First-principles data

Formula	Case	Theory	Remark	Result
β-Si3N4(10-10) surface without terminating groups	etch step COF2(g) → COF (on 1 N) + F (on 1 Si) (COF2 breaking its C-F bond), lateral cell size: 1.32 nm²	transition-state theory on RPBE//r²SCAN+rVV10	not checked against measurements; a higher saddle may lie on the way; a lower path may exist	log10 reaction rate (s⁻¹ per free site, from gas, 1 Torr, 250 °C) -2.9; log10 reaction rate (s⁻¹ per free site, from gas, 1 Torr, 600 °C) -1.1; base-10 logarithm of the first-order rate constant in s⁻¹ for reaction of the adsorbed reactant at 25 °C 1.4; base-10 logarithm of the first-order rate constant in s⁻¹ for reaction of the adsorbed reactant at 250 °C 6.3; base-10 logarithm of the first-order rate constant in s⁻¹ for reaction of the adsorbed reactant at 600 °C 8.9
α-cristobalite SiO2(101) with a single-silanol surface concentration of 4.9 × 10¹⁴ cm⁻²	reaction O-SiH(NMe2)2* + NH3 → O-Si(NH2)(NMe2)2* + H2 (co-reactant's ligand exchange; following O-H* + SiH(NMe2)3 → O-SiH(NMe2)2* + HNMe2; the grafted Si is bonded to one O of the surface), computational cell spanning 1.63 nm^2	transition-state theory on RPBE//r²SCAN+rVV10	r2SCAN+rVV10 missed its lab check on barriers; a higher saddle may lie on the way	log10 reaction rate (s⁻¹ per free site, from the gas, 1 Torr, 100 °C) -18.5; log10 reaction rate (s⁻¹ per free site, from the gas, 1 Torr, 200 °C) -14.3; log10 reaction rate (s⁻¹ per free site, from the gas, 1 Torr, 300 °C) -11.6; log10 reaction rate (s⁻¹ per free site, from the gas, 1 Torr, 400 °C) -9.6; log10 of the first-order rate constant in s⁻¹ for barrier crossing from the adsorbed state at 100 °C -12.1; log10 of the first-order rate constant in s⁻¹ for barrier crossing from the adsorbed state at 200 °C -7.2
diamond(100)-(2×1), with one H on each dimer atom	etch step (*C)2(*CH)CH + CH3(g) → (*C)2(*CH)C• + CH4(g) (CH3• taking H), 1.01 nm² cell	transition-state theory on RPBE//r²SCAN+rVV10	r2SCAN+rVV10 missed its lab check on barriers; semilocal DFT tends to lower or remove radicals' barriers	log10 reaction rate (s⁻¹ per free site, from gas, 1 Torr, 25 °C) -4.8; log10 reaction rate (s⁻¹ per free site, from gas, 1 Torr, 250 °C) -1.1; log10 reaction rate (s⁻¹ per free site, from gas, 1 Torr, 600 °C) 1.0
fluorine-passivated Si(100)-2×1 surface with one fluorine atom on each dimer atom	etch step F2(g) → F (on a further Si) + F (on the site's neighbour Si and the site's own Si), with the surface's Si-Si (the named bond) parted (the first reaction of F2 near the Si-Si back bond of (*Si)2(*SiF)SiF; biaxially strained by -2%), lateral cell size: 1.14 nm²	transition-state theory on rev-vdW-DF2//r²SCAN+rVV10	r2SCAN+rVV10 missed its lab check on barriers; another bond may react more easily	log10 reaction rate (s⁻¹ per free site, from gas, 1 Torr, 600 °C) 4.6
amorphous Al2O3 with 7.2 F per nm²	ligand transfer F* + GeCl4 → Cl* + GeFCl3, which hands Cl to a top Al atom (originally bonded to 2 O and 2 F), 1.11 nm² cell	transition-state theory on ωB97M-V//r²SCAN+rVV10	r2SCAN+rVV10 missed its lab check on barriers; a lower path may exist; one patch of a glass that a learned potential made; the surface is metastable, as it has a lower form	log10 of the rate per empty site in s⁻¹ for gas-phase reactant at 1 Torr crossing the barrier at 150 °C -3.4; log10 of the rate per empty site in s⁻¹ for gas-phase reactant at 1 Torr crossing the barrier at 250 °C -2.7; log10 of the rate per empty site in s⁻¹ for gas-phase reactant at 1 Torr crossing the barrier at 350 °C -2.1; log10 of the first-order rate constant in s⁻¹ for reaction of the adsorbed reactant at 150 °C 0.9; log10 of the first-order rate constant in s⁻¹ for reaction of the adsorbed reactant at 250 °C 3.0; log10 of the first-order rate constant in s⁻¹ for reaction of the adsorbed reactant at 350 °C 4.3
clean Ge(001)-(2×1)	reaction B(CH3)3(g) → B(CH3)2* + CH3* (dissociative adsorption; the two halves go to the two atoms of one dimer) at whichever two nearby dimer atoms give the lowest path (bare Ge and bare Ge), 2.56 nm² simulation cell	transition-state theory on r²SCAN+rVV10	this method missed its lab check on barriers	base-10 logarithm of the per-site rate (s⁻¹, per free site) of barrier crossing from the gas at 1 Torr and 300 °C -0.5; base-10 logarithm of the per-site rate (s⁻¹, per free site) of barrier crossing from the gas at 1 Torr and 400 °C -0.3; base-10 logarithm of the per-site rate (s⁻¹, per free site) of barrier crossing from the gas at 1 Torr and 500 °C -0.2; log₁₀ of the first-order rate constant for reaction from the adsorbed state, in s⁻¹, at 300 °C 7.8; log₁₀ of the first-order rate constant for reaction from the adsorbed state, in s⁻¹, at 400 °C 8.4; log₁₀ of the first-order rate constant for reaction from the adsorbed state, in s⁻¹, at 500 °C 8.9
amorphous Si2N2O with 1.7 NH2, 3.4 OH and 3.4 NH per nm²	etch step (*N)(*O)2SiF + HF(g) → (*N)(*O)SiF2 + *OH (HF breaking the Si-O back bond, with a neighbouring group of the surface as the proton's relay), at the Si that starts bonded to F at 1.59, O at 1.62, O at 1.62 and N at 1.70 Å, whose 1.62 Å bond breaks, 1.18 nm² cell	transition-state theory on rev-vdW-DF2//r²SCAN+rVV10	r2SCAN+rVV10 missed its lab check on barriers; its edge-sharing tetrahedra may be unusually reactive; one patch of a glass that a learned potential made; one site of one small amorphous model; the saddle may be that of another motion; the surface is metastable, as it has a lower form	log10 reaction rate (s⁻¹ per free site, from gas, 1 Torr, 250 °C) -7.4; log10 reaction rate (s⁻¹ per free site, from gas, 1 Torr, 600 °C) -3.3; base-10 logarithm of the first-order rate constant in s⁻¹ for reaction of the adsorbed reactant at 25 °C -17.7; base-10 logarithm of the first-order rate constant in s⁻¹ for reaction of the adsorbed reactant at 250 °C -4.5; base-10 logarithm of the first-order rate constant in s⁻¹ for reaction of the adsorbed reactant at 600 °C 2.6
bare wurtzite ZnO(10-10)	etch step CH2F2(g) → CH2F (on 1 O and 1 Zn) + F (on 1 Zn), with the surface's Zn-O formed, and Zn-O parted (CH2F2 breaking its C-F bond), 1.34 nm² cell	transition-state theory on HSE06-D3(BJ)//r²SCAN+rVV10	not checked against measurements	log10 reaction rate (s⁻¹ per free site, from gas, 1 Torr, 25 °C) -17.3; log10 reaction rate (s⁻¹ per free site, from gas, 1 Torr, 250 °C) -9.1; log10 reaction rate (s⁻¹ per free site, from gas, 1 Torr, 600 °C) -4.4; base-10 logarithm of the first-order rate constant in s⁻¹ for reaction of the adsorbed reactant at 25 °C -14.7; base-10 logarithm of the first-order rate constant in s⁻¹ for reaction of the adsorbed reactant at 250 °C -2.9; base-10 logarithm of the first-order rate constant in s⁻¹ for reaction of the adsorbed reactant at 600 °C 3.4
bare (110) surface of GaAs	etch step *Ga + *AsH2 + HBr(g) → *Ga-Br + AsH3(g) (HBr turning AsH2 into AsH3; once the site has reacted with 2 HBr), lateral cell size: 1.35 nm²	transition-state theory on r²SCAN+rVV10	not checked against measurements; the barrier may be largely the molecule's release from another site	log10 reaction rate (s⁻¹ per free site, from gas, 1 Torr, 250 °C) 4.5; log10 reaction rate (s⁻¹ per free site, from gas, 1 Torr, 600 °C) 3.7; base-10 logarithm of the first-order rate constant in s⁻¹ for reaction of the adsorbed reactant at 25 °C 5.1; base-10 logarithm of the first-order rate constant in s⁻¹ for reaction of the adsorbed reactant at 250 °C 8.1; base-10 logarithm of the first-order rate constant in s⁻¹ for reaction of the adsorbed reactant at 600 °C 9.8
Si0.5Ge0.5(100)-2×1 with one H saturating the dangling bond of each dimer atom	etch step (*Si)Ge(OH)3 + H2O(g) → *SiH + Ge(OH)4(g) (H2O breaking the last Ge-Si back bond; once the site has reacted with 2 H2O), reaction site: Ge, initial bonds to O: 1.78, 1.79 and 1.80 Å, to Si: 2.39 Å, bond broken: 2.39 Å, cell area: 1.22 nm²	transition-state theory on HSE06-D3(BJ)//r²SCAN+rVV10 with a CCSD(T) cluster correction	r2SCAN+rVV10 missed its lab check on barriers; a lower path may exist; one random arrangement of the alloy	log10 reaction rate (s⁻¹ per free site, from gas, 1 Torr, 25 °C) -28.0; log10 reaction rate (s⁻¹ per free site, from gas, 1 Torr, 250 °C) -15.2; log10 reaction rate (s⁻¹ per free site, from gas, 1 Torr, 600 °C) -8.3; base-10 logarithm of the first-order rate constant in s⁻¹ for reaction of the adsorbed reactant at 25 °C -24.0; base-10 logarithm of the first-order rate constant in s⁻¹ for reaction of the adsorbed reactant at 250 °C -8.7; base-10 logarithm of the first-order rate constant in s⁻¹ for reaction of the adsorbed reactant at 600 °C -0.6